Computed values

Randomly placed F atoms on Mo sites in Mo3Si [Pm-3n] (6.2 per 100 lattice sites, or 8% of the Mo sites) was studied in PBEsol (remark: many defects may have changed form on relaxing), where its typical F–F nearest-neighbor distance equals 2.74 Å, its typical dNN(F→Si) equals 2.50 Å, its typical dNN(F→Mo) equals 2.12 Å, its typical Si–Si nearest-neighbor distance equals 4.08 Å, its typical dNN(Si→Mo) equals 2.61 Å and its typical Mo–Mo nearest-neighbor distance equals 2.43 Å.